Computed values

Formula, Space group, System, Theory, Remark, E_vac − E_VBM [eV]
SnGeSe2, P21/m, "sheet, 1 layer", DFT (LDA), doubtful, 4.56
CaSb2, Cmcm, "(100) surface, 4.6 Å film", DFT-PBE, -, 3.92
Cd2MgS3, P3m1, "(11-20) surface, 6.1 Å film", optB86b-vdW, -, 6.11
Sn₃SiGeC₃(112̄0) surface, "R3m, #160", 3.6 Å film, DFT-PBE, -, 4.30
BiNbLi₂O₆(112̄0) surface, "R3̄, #148", 7.8 Å film, DFT-PBEsol, -, 7.04
Ba2SnO4, -, "(001) film, about 13 Å thick", HSE06@PBE, -, 5.01
As2S3, -, "neutral S vacancy (site 1 of 6) in a sheet, 20-atom cell", HSE06@PBE, doubtful, 6.16
ZrGeO₄(100) surface, "I4̄m2, #119", 3.8 Å film, DFT-PBE, -, 7.73
HfReS2Te2, Imm2, "(110) surface, 10.5 Å film", DFT-PBE, -, 4.60
MgKAs(112̄0) surface, "P6₃mc, #186", 8.9 Å film, revTPSS, -, 2.65
SnSSe(110) surface, "I4₁md, #109", 10.6 Å film, DFT (r2SCAN), -, 6.01
AlGaO₃(112̄0) surface, "R3̄, #148", 9.9 Å film, DFT-PBEsol, -, 7.08